Calculated properties

| Crystal | Space group | Case | Method | Result |
|---|---|---|---|---|
| In6AsSb5 | C2 | neutral Sb vacancy (site 5 of 5), 36-atom cell | HSE06 | theoretical HOMO-LUMO gap 0.000 eV |
| Ta2W3S8Se2 | Cm | sheet, 2 layers | r²SCAN+D3(BJ) | electron work function 5.58 eV |
| BaSrMgHgN | #47 | - | PBEsol | formation enthalpy -0.50 eV/atom |
| gamma-Nb4N3 | - | Au_Nb center (5-fold site), substitution level 1/20 | r2SCAN | a-axis lattice constant 4.424 Å; cell parameter along the c axis 8.611 Å; doped-site bond distance d_avg, averaged over the 5 nearest neighbours 2.555 Å; relative change in volume per atom 1.222 % |